DFT results

Q: What does r2SCAN meta-GGA give for La6YCd (space group P4mm)?
A: The density is 6.03 g/cm³, the cohesive energy per atom is 3.72 eV atom⁻¹ and the DOS(EF) is 0.86 per eV per atom.

Q: What does r²SCANh give for HfWO5 (space group P-1) (remark: without LO-TO splitting)?
A: The highest-frequency Γ mode without LO–TO splitting is 973 cm⁻¹.

Q: What does optB86b-vdW give for LaBi2Te4I (space group R3m)?
A: The volume is 37.4 Å^3/atom.

Q: What does r²SCAN+rVV10 give for the (0001) surface plane of MoSi2N4 (space group P6_3/mmc)?
A: The IP is 5.40 eV.

Task: estimate the Boltzmann equation in PET-MAD, on a structure that the potential relaxed and DFT didn't result for Cs2AlBi2 (space group Pnma) (temperature: 300).
Answer: MLIP-BTE ⟨κ_lat⟩ at 300 K 0.24 W/m-K, phonon thermal conductivity in the direction of highest conductivity at 300 K from Boltzmann transport calculations with an ML potential 0.34 W/m-K, smallest eigenvalue of κ_lat (ML potential, phonon BTE, T = 300 K) 0.19 W/m-K, κL anisotropy (max/min) at 300 K from the phonon BTE with an ML potential 1.79, κL,avg (300 K, isotopically pure, BTE, MLIP) 0.24 W/m-K and mean frequency-normalised phonon linewidth at 300 K from MLIP-based Boltzmann transport 3.95 %

Q: What does r2SCAN meta-GGA give for ScZrMoTc3 (space group R3m)?
A: The B0 is 206 GPa.

Q: What does r²SCAN+rVV10 give for Na2SnGeI3Br3 (space group R3)?
A: The density is 4.02 g/cm³, the signed distance to the hull of all other phases (positive above) is 78 meV/atom and the cohesive energy per atom is 2.80 eV atom⁻¹.

Task: estimate the r2SCAN meta-GGA result for Ag3Ge5As2P4 (space group I-42m).
Answer: total magnetic moment per atom 0.00 Bohr magnetons per atom

Q: What does r2SCAN meta-GGA give for TaAlSi (space group Cmcm)?
A: The total magnetic moment per atom is 0.00 Bohr magnetons per atom.

Q: What does r2SCAN meta-GGA give for Al4B6O15 (space group R3) (temperature: 300)?
A: The c-axis lattice thermal conductivity at 300 K from the Boltzmann transport equation with r2SCAN is 24.46 W/m-K and the ratio of lattice thermal conductivity to coefficient of linear thermal expansion at 300 K (r2SCAN) is 3.81 MW/m.

Q: What does r2SCAN meta-GGA give for the (10-1) surface plane of TlGaSi2O6 (space group P1) (remark: may be polar)?
A: The surface energy per unit area is 1.33 J m-2.

Task: estimate the r2SCAN meta-GGA result for BaAl4 (space group I4/mmm).
Answer: modulus of rigidity (G) 37 GPa and modulus of elasticity in tension 91 GPa

Task: estimate the phonons at Γ and the response to a field (r²SCAN+rVV10) result for Te8S (space group C2) (temperature: 300, bands: hse06, carriers: holes, doping: 19).
Answer: static dielectric constant used in AMSET 36.8 and effective polar phonon energy 14 meV

Q: What does r2SCAN meta-GGA give for MnRuSn (space group Pnma)?
A: The density is 9.28 g/cm³, the signed distance to the hull of all other phases (positive above) is 53 meV/atom, the cohesive energy per atom is 4.38 eV atom⁻¹ and the DOS(EF) is 0.53 per eV per atom.

Q: What does AMSET (on HSE06's bands) give for Cd4SnGe2SiAs8 (space group P2)?
A: The electron drift mobility in the photodiode is 5616.4 cm²/Vs and the photodiode hole mobility μh is 421.9 cm²/Vs.

Task: estimate the HSE06 hybrid DFT result for Rb2Hg2Cd4Te7 (space group P42nm).
Answer: volume 37.3 Å^3/atom

Q: What does Boltzmann equation in r²SCAN+U give for K2Ni2(SO4)3 (space group P213) (temperature: 300)?
A: The r2SCAN+U average phonon linewidth-to-frequency ratio at 300 K is 18.3 %.

Task: estimate the r2SCAN meta-GGA result for Ca7ScAs2 (space group R-3m) (remark: the magnetic order is undecided).
Answer: largest atomic magnetic moment 0.07 μB, saturation magnetization 0.03 T and absolute value of the spin polarization at EF 1 %

Task: estimate the r²SCAN+rVV10 result for Ge2TeS (space group R3m).
Answer: total magnetic moment per atom 0.00 Bohr magnetons per atom

Q: What does DFT (PBEsol) give for PdAu3H (space group P4/mmm)?
A: The formation energy per atom is -0.05 eV atom⁻¹.

Q: What does r2SCAN meta-GGA give for NaCa3Gd4Ti3Ta4NbO28 (space group P1)?
A: The formation energy per atom is -3.36 eV atom⁻¹.

Q: What does r2SCAN meta-GGA give for Hf2CN (space group P4/mmm)?
A: The root-mean-square Fermi speed ⟨v_F²⟩^(1/2) is 9.75 10⁵ m/s, the unscreened plasma frequency along a is 6.41 eV, the unscreened plasma frequency along b is 6.41 eV and the ωp,c is 6.85 eV.

Task: estimate the r²SCAN+D4 result for V2Te3I4 (space group P-3m1).
Answer: volume 33.8 Å^3/atom

Task: estimate the r2SCAN meta-GGA result for RuVO4 (space group P-421m).
Answer: formation energy per atom -1.91 eV atom⁻¹

Q: What does r2SCAN meta-GGA give for GaAlCl4 (space group Pnna)?
A: The modulus of rigidity (G) is 5 GPa and the modulus of elasticity in tension is 12 GPa.

Task: estimate the HSE06, of the electrons alone, at long wavelengths result for Ge2B2As4O13 (space group Pba2).
Answer: refr. index 1.596 and Δn 0.131

Q: What does r2SCAN meta-GGA give for Th3PaC4 (space group Fmm2)?
A: The formation energy per atom is -0.45 eV atom⁻¹.

Q: What does r2SCAN meta-GGA give for the (2-1-12) surface plane of BaRu2O6 (space group P-31m)?
A: The surface energy per unit area is 0.80 J m-2.

Task: estimate the HSE06 hybrid DFT result for CdGeTeO6 (space group P312).
Answer: formation energy per atom -1.30 eV atom⁻¹

Q: What does a fit to the RPA's screening (on r²SCAN's bands) give for Cs2SnTe4 (space group C2)?
A: The inverse screening length is 1.06 Å⁻¹.

Task: estimate the rev-vdW-DF2 result for Tl2BaTe2 (space group R-3m).
Answer: density 6.86 g/cm³ and signed distance to the hull of all other phases (positive above) 15 meV/atom

Q: What does a learned potential, quasi-harmonic to first order, on a structure that the potential relaxed and DFT didn't give for Sc6Fe15Ga8 (space group Fm-3m)?
A: The orientationally averaged coefficient of linear thermal expansion α at 300 K from a machine-learned interatomic potential is 16.0 10⁻⁶/K, the mean αL (ML potential, 300–1000 K) is 16.8 10⁻⁶/K, the Grüneisen parameter γ at 300 K (MLIP) is 1.75, the thermal pressure coefficient αK_T at 300 K (MLIP) is 4.72 MPa/K, the linear thermal expansion coefficient along the a axis at 300 K from a machine-learning potential is 16.0 10⁻⁶/K and the linear thermal expansion coefficient along the b axis at 300 K from a machine-learned potential is 16.0 10⁻⁶/K.